Calculated properties

Within B2GP-PLYP-D3(BJ)//ωB97X-D3(BJ), the gas-phase ion-pair formation e⁻ + CaH2 → CaH⁺ + H⁻ + e⁻ (remark: not checked against measurements) is found to have a thermochemical threshold energy at 0 K of 7.56 eV.
Within PBE0-D3(BJ)//ωB97X-D3(BJ), the gas-phase dissociative ionization e⁻ + CuCp(N2) → Cu(N2) + Cp⁺ + 2 e⁻ (remark: not checked against measurements; a ligand is only loosely held, with no true bond) is found to have a thermochemical threshold energy at 0 K of 11.55 eV.
Within DFT (PBEsol), a 5-atom Cu cluster on bare RuAl(110) (lowest form found, unreacted with the surface) (remark: the same calculation in r2SCAN+rVV10 missed its lab check) is found to have a binding energy per atom against isolated adatoms (positive if bound) of 0.33 eV, an energy to detach one atom as an isolated adatom of 0.52 eV, an energy per atom relative to the bulk metal of 0.24 eV, a binding energy per atom against free atoms (positive if bound) of 3.84 eV and an energy to split into adsorbed clusters of 3 and 2 atoms of 0.78 eV.
Within r2SCAN+rVV10, the reaction O-H* + HfCp2Cl2 → O-Hf(C5H5)2Cl* + HCl (HfCp2Cl2 = dichlorobis(cyclopentadienyl)hafnium) at a full inhibitor layer of butanethiol (bound by BuSH + OH* → C4H9S* + H2O; 3.3 per nm²) on a-HfO$_{2}$ (6.7 OH/nm²) (1.19 nm² periodic slab model) (remark: not checked against measurements; from a constrained structure, not a true saddle; one patch of a glass that a learned potential made; the products lie above the transition state; the top may be a constrained point on the way into the layer) is found to have a transition-state energy (relative to the separated reactants) of 0.81 eV and a shift of the transition-state energy by the inhibitor (inhibited less uninhibited surface, each at its best site) of 1.36 eV.
Within rev-vdW-DF2, gaseous Ga2(C4H7O3)2(Me)4 (C4H7O3 has SMILES COC(=O)C(C)[O-]) (from the crystal with space group P21/c, 2 formula units per primitive cell) is found to have a dipole moment of 0.00 D, a lowest harmonic wavenumber of 20 cm-1, a mean Ga-O bond length of 2.021 Å and a mean Ga-C bond length of 1.968 Å.
the aqueous cleavage of the Zn-O bond of Zn(OH)(H2O)2-OGa(OH)2(H2O) (a cluster model of an oxide of In, Ga, Zn or Sn, such as IGZO or ITO) by OH⁻ (3 further explicit waters, etchant at 1 mol/L, hydrolysis) was studied in LC-ωPBE-D3(BJ)/SMD//B3LYP-D4 (remark: this method missed its lab check; includes the metal's uptake of water; the metal may hold too few waters; forms with a further bridge, which can be much lower, were left out), where its Gibbs energy of the reactant complex relative to the separated reactants (25 °C) equals -23.7 kJ/mol, its Gibbs energy of the transition state relative to the separated reactants (Zn-O breaks, 25 °C) equals 4.7 kJ/mol and its Gibbs energy of the product complex relative to the separated reactants (25 °C) equals -14.9 kJ/mol.
Within r2SCAN-D4//ωB97X-D3(BJ), the gas-phase dissociative ionization e⁻ + MnH2 → MnH + H⁺ + 2 e⁻ (remark: not checked against measurements; a ground state's spin is unsure) is found to have a thermochemical threshold energy at 0 K of 16.53 eV.
the •C≡Si3 defect near the interface of SiO$_{2}$ on polar-face 4H-SiC in model 2 (0.9 Å into the 4H-SiC from interface 2, the C face, (000-1), of 4H-SiC against SiO2, Fermi level at the VBM of 4H-SiC, against H2 molecules) was studied in DFT (r2SCAN) (remark: one site in one model; not checked against measurements), where its formation energy from the H-passivated site (charge 0) equals 2.15 eV and its formation energy from the H-passivated site (charge -1) equals 3.53 eV.
Within PBE0-D3(BJ)//ωB97X-D3(BJ), the electron-induced gas-phase heterolytic cleavage of HfCl$_{3}$(NSi$_{2}$H$_{6}$) to HfCl$_{3}$⁻ and NSi$_{2}$H$_{6}$⁺ with rearrangement of the cation (remark: not checked against measurements) is found to have a thermochemical threshold energy at 0 K of 9.57 eV.
Within transition-state theory on HSE06-D3(BJ)//r2SCAN+rVV10, the reaction N-H* + HfCp(NMe2)3 → N-Hf(C5H5)(NMe2)2* + HNMe2 (HfCp(NMe2)3 = (cyclopentadienyl)tris(dimethylamido)hafnium) at a full inhibitor layer of acetylacetone (enol) (bound by Hacac + NH2* → C5H7O2* + NH3; 3.4 per nm²) on a-Si$_{3}$N$_{4}$ with an areal density of 4.3 per nm² for NH$_{2}$ and 4.3 per nm² for NH (1.16 nm² periodic slab, gas held at 10 Pa) (remark: not checked against measurements; from a constrained structure, not a true saddle; its edge-sharing tetrahedra may be unusually reactive; one patch of a glass that a learned potential made; the final products' energy is unknown; the slab has a lower form; with estimated vibrations) is found to have a log10 of the net rate per site in s⁻¹, ignoring competing reactions (150 °C) of -94.2, a log10 of the net rate per site in s⁻¹, ignoring competing reactions (250 °C) of -77.0 and a log10 of the net rate per site in s⁻¹, ignoring competing reactions (350 °C) of -65.3.
Within r2SCAN+rVV10, the reaction Ru(EtCp)2 → C14H17Ru* + H* (by C-H scission; Ru(EtCp)2 = bis(ethylcyclopentadienyl)ruthenium) at a full inhibitor layer of butanal (bound by butanal → C4H7O* + ½ H2; 5.9 per nm²) on bare (110) face of molybdenum (1.54 nm² periodic slab model) (remark: the inhibitors move aside, over an unknown barrier) is found to have a reacting C-H distance at the transition state of 1.61 Å, a reacting H-Mo distance at the transition state of 1.83 Å and a reacting C-Mo distance at the transition state of 2.43 Å.
Within r2SCAN with HSE06 band edges, a carbon interstitial (C$_\text{i}$) in ζ-Nb$_{2}$O$_{5}$ (atoms exchanged with reservoirs of the pure elements) (remark: a lower state may be missing; not checked against measurements) is found to have a formation energy with Fermi level in mid gap of -1.47 eV and a most stable charge with Fermi level in mid gap of 4 e.